First-principles data

4H-silicon carbide [P6_3mc, no. 186], cobalt replacing carbon, 4H structure, cobalt relaxes away from the quasi-cubic carbon site to resemble an interstitial next to a vacancy, net charge +1, 1 × 10^20 defects/cm^3, ignoring scattering by free carriers, mean over all directions | r2SCAN + T-matrix and Boltzmann transport (remark: this method missed its lab check on dopants that give free carriers; the defect's scattering is probably a little low) | lattice thermal conductivity at 300 K with a boundary scattering length of 20 nm: 22.3 W m⁻¹ K⁻¹ | lattice thermal conductivity at 300 K with a boundary scattering length of 100 nm: 42.2 W m⁻¹ K⁻¹ | lattice thermal conductivity at 300 K with a boundary scattering length of 1000 nm: 65.5 W m⁻¹ K⁻¹